{"formula": "adsorbed cyclic CCCHCHCHCH on the Ti5Si3(0001) surface exposing both Si and Ti", "xc": "rev-vdW-DF2", "remark": "the program warned about an electronic state", "shortest interfacial C–Ti bond, adsorbate C to surface Ti [Å]": 2.14, "shortest interfacial C–Si bond, adsorbate C to surface Si [Å]": 1.98, "longest carbon-carbon bond length in the adsorbate [Å]": 1.44}